Simulation summary

Crystal  Case  Functional  Remark  Result
clean Mo(110) surface  reaction PhSH → S* + C6H5* + H* (in which further bonds part too; PhSH = benzenethiol), 1.12 nm² cell, gas at 10 Pa  transition-state theory on optB88-vdW//r²SCAN+rVV10  r2SCAN+rVV10 missed its lab check on sticking probabilities; other bonds change too; with estimated vibrations  log10 of the net rate per site in s⁻¹ at 150 °C, for this reaction in the absence of competing ones 4.4; log10 of the net rate per site in s⁻¹ at 250 °C, for this reaction in the absence of competing ones 4.3; log10 of the net rate per site in s⁻¹ at 350 °C, for this reaction in the absence of competing ones 4.3; log10 of the net rate per site in s⁻¹ at 450 °C, for this reaction in the absence of competing ones 4.3
N on O's site in amorphous InGaZnO4  at an O site originally bonded to In at 2.06 Å, Zn at 2.16 Å, In at 2.21 Å, In at 2.24 Å  hybrid DFT (HSE06)  a learned potential made the glass; not checked against measurements, and a related check on crystals missed; a single hole may be bound too weakly; one site in one model; includes a lasting rearrangement of the glass  (0/-) defect level below the bottom of the conduction band 1.07 eV; (0/-) defect level above the top of the valence band 1.50 eV